crystal, symmetry, system, method, result
hexagonal PtPd3, "P-6m2, No. 187", -, DFT-LDA, density of electronic states g(E) within roughly 0.4 eV on either side of the Fermi level 1.661 states/eV per atom
Cr2GaC MAX phase, -, "gold-on-gallium substitution (AuGa), sublattice concentration 1/8", DFT-LDA, density of electronic states g(E) within roughly 0.4 eV on either side of the Fermi level 0.876 states/eV per atom; total magnetization of the cell 0.002 Bohr magnetons; maximum atom-resolved spin moment 0.015 Bohr magnetons